DFT results

According to DFT (r2SCAN), hexagonal Co5Th (space group P6/mmm) has a mass density of 10.31 g/cc and a cohesive energy of 4.96 eV atom⁻¹.